{"formula": "orthorhombic Zn4IrMn", "sg": "No. 63", "xc": "r2SCAN", "Mn 3d partial density of states at the Fermi level per eV per Mn atom": 0.31, "Ir 5d partial density of states at the Fermi level per eV per Ir atom": 0.33, "Zn 3d partial density of states at the Fermi level per eV per Zn atom": 0.006}
{"formula": "monoclinic ZnAuNi", "sg": "No. 11", "xc": "r2SCAN", "Ni 3d partial density of states at the Fermi level per eV per Ni atom": 0.73, "Au 5d partial density of states at the Fermi level per eV per Au atom": 0.089, "Zn 3d partial density of states at the Fermi level per eV per Zn atom": 0.008}
{"formula": "monoclinic Al12CoMg16", "sg": "No. 8", "xc": "r2SCAN", "Co 3d partial density of states at the Fermi level per eV per Co atom": 1.20, "Al 3p partial density of states at the Fermi level per eV per Al atom": 0.30}
{"formula": "In4BiTe2", "sg": "C2/m", "xc": "r²SCAN+rVV10", "In 5s partial density of states at the Fermi level per eV per In atom": 0.15, "In 5p partial density of states at the Fermi level per eV per In atom": 0.19, "Bi 6s partial density of states at the Fermi level per eV per Bi atom": 0.027, "Bi 6p partial density of states at the Fermi level per eV per Bi atom": 0.39, "Te 5s partial density of states at the Fermi level per eV per Te atom": 0.035, "Te 5p partial density of states at the Fermi level per eV per Te atom": 0.19}
{"formula": "tetragonal CuPt4La2Si3", "sg": "No. 115", "xc": "r2SCAN", "La 5d partial density of states at the Fermi level per eV per La atom": 0.48, "La 4f partial density of states at the Fermi level per eV per La atom": 0.059, "Pt 5d partial density of states at the Fermi level per eV per Pt atom": 0.28, "Cu 3d partial density of states at the Fermi level per eV per Cu atom": 0.11, "Si 3p partial density of states at the Fermi level per eV per Si atom": 0.34}
{"formula": "rhombohedral In4MgSc2Y", "sg": "No. 166", "xc": "r2SCAN", "Y 4d partial density of states at the Fermi level per eV per Y atom": 0.72, "Sc 3d partial density of states at the Fermi level per eV per Sc atom": 0.98, "In 5s partial density of states at the Fermi level per eV per In atom": 0.065, "In 5p partial density of states at the Fermi level per eV per In atom": 0.27}
{"formula": "tetragonal W5V4Ti", "sg": "No. 123", "xc": "r2SCAN", "Ti 3d partial density of states at the Fermi level per eV per Ti atom": 1.04, "V 3d partial density of states at the Fermi level per eV per V atom": 0.93, "W 5d partial density of states at the Fermi level per eV per W atom": 0.77}
{"formula": "tetragonal Zn5NbZr4", "sg": "No. 123", "xc": "r2SCAN", "Zr 4d partial density of states at the Fermi level per eV per Zr atom": 0.41, "Nb 4d partial density of states at the Fermi level per eV per Nb atom": 0.61, "Zn 3d partial density of states at the Fermi level per eV per Zn atom": 0.005}